Calculated properties

1. rhombohedral RbErS2 (0001) on a cubic SrF2 (111) substrate: r2SCAN+rVV10 with HSE06 band edges (remark: 4f levels left out) hole barrier from the film into the substrate 6.77 eV, electron barrier from the substrate into the film 0.858 eV
2. MoSeTe on WSeTe: r2SCAN+rVV10 with HSE06 band edges (remark: this method failed a lab check: barrier for holes) hole barrier from the bottom layer into the top layer 0.295 eV
3. Cmcm ZrGe2(010) on Fm-3m Cu(111), fit 4: r2SCAN+rVV10 W_sep 2.83 J m-2, shortest interfacial contact distance 2.30 Å, ΔΦ (film relative to the substrate) -0.533 eV
4. Sb2Te2Se/WS2 van der Waals heterostructure: HSE06 with r2SCAN's spin-orbit shift calculated bandgap of the bottom layer 2.04 eV, calculated bandgap of the top layer 0.762 eV
5. F-43m ZnTe(110) on P63/mmc LiO(11-20): r2SCAN+rVV10 W_sep 0.518 J m-2, shortest interfacial contact distance 2.02 Å, interface dipole Δ 1.55 eV
6. hexagonal CaIn2P2 (10-12) on a cubic Si (100) substrate, fit 2: r2SCAN+rVV10 with HSE06 band edges hole barrier from the film into the substrate 0.279 eV, electron barrier from the substrate into the film 0.305 eV
7. film of NaTl-type LiGa (111) on pyroxene-type BiGaO3 (001): r2SCAN+rVV10 shortest interfacial contact distance 1.79 Å, interface dipole Δ -1.29 eV
8. P6/mmm YCu5(10-10) on P63/mmc Ru(10-11): r2SCAN+rVV10 W_sep 3.94 J m-2, shortest interfacial contact distance 2.43 Å, ΔΦ (film relative to the substrate) -1.63 eV
9. V6Ga2H (P-4m2): DFT (r2SCAN) elastic shear modulus 81 GPa, elastic modulus (E) 201 GPa
10. In on Ge (110): r2SCAN with HSE06 band edges Schottky barrier Φn 0.702 eV, Schottky barrier Φp -0.0498 eV [observed: In on Ge: Schottky barrier for electrons 0.64 eV (300 K, n-type; average where reported values spread)]
11. InGaAs (In fraction 0.25)/In0.625Al0.3125Ga0.0625As heterojunction, strained to In0.25Al0.75As (110): HSE06 + SOC electron barrier from the first layer into the second layer 0.213 eV, hole barrier from the first layer into the second layer 0.0124 eV, calculated bandgap of the first layer 0.853 eV, calculated bandgap of the second layer 1.08 eV
12. Pa-3 RuSe2(100) on F-43m TaRuSb(100): r2SCAN+rVV10 with HSE06 band edges hole barrier from the film into the substrate -0.704 eV, electron barrier from the substrate into the film -0.724 eV
13. ZrSiTe–ML ZrSe3 interface: r2SCAN+rVV10 with HSE06 band edges (remark: this method failed a lab check: a barrier's change between two contacts, against spectra) Schottky barrier Φn 0.420 eV, Schottky barrier Φp 0.804 eV
14. film of β-Mo2N (101) on fluorite CaF2 (111): r2SCAN+rVV10 shortest interfacial contact distance 2.17 Å, interface dipole Δ 1.31 eV
15. chalcopyrite CuAlTe2 (103) with a rock-salt HoS (100) overlayer, fit 2: r2SCAN+rVV10 with HSE06 band edges (remark: this method failed a lab check: a barrier's change between two metals on one substrate; 4f levels left out) Schottky barrier Φn 1.34 eV, Schottky barrier Φp 0.768 eV
16. Mo (110) on top of Al2O3 (0001) (corundum structure): r2SCAN+rVV10 (remark: this method failed a lab check: a work of adhesion's change between two substrates) W_sep 1.42 J m-2, work of adhesion (lesser of the work of separation and twice the metal surface energy) 1.42 J m-2, angle of contact 125 °